TlNO3-III: theory against experiment

### Bulk modulus
| source | value | notes |
|---|---|---|
| measured | 23.5 GPa | - |
| DFT (r2SCAN) | 28.6 GPa | calculated |